The (010) facet of Zn24S23 in Pm, No. 6 was studied in r²SCAN, where its surface energy equals 0.5 J/m2.

The (01-12) facet of Ta4Ni5Ba10O30 in R-3m, No. 166 (non-spin-polarized) was studied in r2SCAN+U, where its surface energy equals 0.8 J/m2.